Task: estimate the r²SCAN result for YTiTaIr$_{2}$ [I$\bar{4}$m2, tetragonal].
Answer: Ta–Ir nearest-neighbor distance 2.55 Å, Ti–Ir nearest-neighbor distance 2.55 Å and Y–Ir nearest-neighbor distance 3.32 Å

Task: estimate the r²SCAN result for CoGaGe [F-43m].
Answer: real part of the relative permittivity at 633 nm -2.6 and optical dielectric constant (imaginary part, 633 nm) 13

Task: estimate the r²SCAN result for BaAlB4O8(OH)·H2O [C2/c].
Answer: H–O nearest-neighbor distance 0.97 Å, B–O nearest-neighbor distance 1.35 Å, Al–O nearest-neighbor distance 1.80 Å and Ba–O nearest-neighbor distance 2.64 Å

Q: What does r²SCAN+rVV10 give for BiGaAl$_{2}$S$_{6}$ [C2/c, monoclinic]?
A: The C$_{44}$ is 8.4 GPa, the C$_{55}$ is 16.9 GPa, the C$_{66}$ is 11.3 GPa, the C$_{15}$ is -6.5 GPa, the C$_{25}$ is -6.9 GPa and the C$_{35}$ is -16.6 GPa.

Q: What does r²SCAN give for La$_{3}$AuGe$_{3}$ [Imm2, orthorhombic]?
A: The shear modulus μ is 37.8 GPa, the Young modulus is 96.4 GPa, the ν is 0.28, the calculated density is 7.58 g/cm^3, the bulk modulus under hydrostatic loading is 71.7 GPa and the universal elastic anisotropy index is 0.28.

Q: What does r²SCAN give for La$_{2}$ScMgO [P4/mmm, tetragonal]?
A: The absorption cross section per particle volume (C$_{abs}$/V) for a small sphere immersed in water, 400 to 700 nm is 22 μm²/μm³ and the absorption cross section per particle volume (C$_{abs}$/V) for a small sphere immersed in water, 700 to 1350 nm is 6.3 μm²/μm³.

Task: estimate the r²SCAN result for Sc$_{3}$Ni$_{8}$Ga [R3m, rhombohedral].
Answer: bare plasma frequency ω$_{pl}$ 2.96 eV, rms band velocity at the Fermi level 2.26 ×10⁵ m/s, ρ·λ 13.4 ×10⁻¹⁶ Ω m², min. plasma freq. 2.69 eV, plasma frequency along the direction where it is highest 3.09 eV and figure of merit ρλ along the optimal transport axis 12.4 ×10⁻¹⁶ Ω m²

Task: estimate the r²SCAN result for KAlGeO$_{4}$ [P6$_{3}$, hexagonal].
Answer: electron effective mass m$_{n}$* (density of states) 0.47 m₀, effective density of states in the conduction band at 300 K 8.1e+18 per cm³, energy separation to the next conduction band 1.62 eV, effective hole mass 3.5 m₀, density-of-states mass m$_{d}$* for holes 6.4 m₀ and effective density of states in the valence band at 300 K 4.1e+20 per cm³

Q: What does r²SCAN give for Sr$_{2}$SF$_{2}$ [P$\bar{3}$m1, trigonal]?
A: The 3p orbital population per S atom (occupied states) is 5.4, the band center ε_3p − E$_{VBM}$ of occupied S states is -0.72 eV, the 2p orbital population per F atom (occupied states) is 5.8 and the band center ε_2p − E$_{VBM}$ of occupied F states is -4.24 eV.

Task: estimate the r²SCAN+rVV10 result for Rb$_{2}$LaPaS$_{4}$ [P2/m, monoclinic].
Answer: bare plasma frequency ω$_{pl}$ 0.71 eV, rms band velocity at the Fermi level 1.19 ×10⁵ m/s, ρ·λ 143 ×10⁻¹⁶ Ω m², min. plasma freq. 0.35 eV, plasma frequency along the direction where it is highest 0.84 eV and figure of merit ρλ along the optimal transport axis 102 ×10⁻¹⁶ Ω m²

Q: What does r²SCAN+rVV10 give for NaLiPo [Pnma]?
A: The calculated minimum direct band gap is 1.90 eV and the calculated band gap in the presence of spin-orbit coupling is 1.23 eV.

Task: estimate the r²SCAN+rVV10 result for C17H14Cl2N2O2 [P-1].
Answer: hole mass 15° off the ab-plane normal 0.50 m₀ and m$_{h}$* (15° from a) 1.9 m₀